DFT results

KBiCl₂F₆ (space group P6₃/mmc) / DD-RSH-CAM with spin-orbit coupling / computed excess of the least direct gap over the band gap by DD-RSH-CAM 0.00 eV